A C–vacancy defect pair (C<sub>B</sub>–V<sub>B</sub>) in cubic BN (charge -1, spin 1/2, about Cs symmetry, nucleus: B with 4 N at 1.51 to 1.59 Å, 1.51 Å from the atom with the most spin) was studied in HSE06 (remark: in a test radical the isotropic part was over 25% off the all-electron value), where its isotropic ¹¹B hyperfine coupling constant equals -19.5 MHz and its ¹¹B anisotropic hyperfine constant b (A∥ = a + 2b) equals 2.79 MHz.